Simulation summary

Cd₂Mg₃S₃Se₂ in Imm2, #44, +0.8% biaxial strain parallel to (010) by optB88-vdW (remark: doubtful) => directionally averaged hole effective mass (harmonic mean) 0.510 m₀
Li₂PbMnCl₆ in P-1, #2, magnetic ordering: 120° spiral by r2SCAN => magnetic moment per atom 0.00 μB/atom